PBEsol gives Co$_2$Fe$_2$NiPt (P4mm, #99) (+3.6% biaxial strain in the (001) plane, other dimensions held) a magnetic moment per atom of 1.70 μB per atom.
r²SCAN predicts that RbVMnO6 (Imma) has a magnetic moment per atom of 0.11 μB per atom.
PBE+U predicts that CdCrO$_6$Sr$_3$ (R-3c, #167) has a magnetic moment per atom of 0.00 μB per atom.
PBE predicts that GaMnOsPt (F-43m, #216) (remark: not the ground state) has a magnetic moment per atom of 1.00 μB per atom.
PBE+U gives Ag$_2$Mn$_2$Na$_3$O$_6$ (P-31m, #162) a magnetic moment per atom of 0.00 μB per atom.
PBE gives iron aluminate (Fd-3m, #227) a magnetic moment per atom of 0.00 μB per atom.
r²SCAN gives NiCu (P-6m2) (remark: doubtful) a magnetic moment per atom of 0.12 μB per atom.
r²SCAN predicts that Al$_3$CoTi$_2$ (Pmm2, #25) has a magnetic moment per atom of 0.21 μB per atom.
PBE+U predicts that Fe$_2$Ga$_3$MnO$_9$ (Cmcm, #63) has a magnetic moment per atom of 0.00 μB per atom.
PBEsol gives EuPt$_3$ (Fm-3m, #225) a magnetic moment per atom of 1.62 μB per atom.
PBE gives FeSiV$_2$ (Fm-3m, #225) (remark: not the ground state) a magnetic moment per atom of 0.35 μB per atom.
r²SCAN predicts that B$_2$CoFe$_2$Ni (Fmm2, #42) has a magnetic moment per atom of 0.99 μB per atom.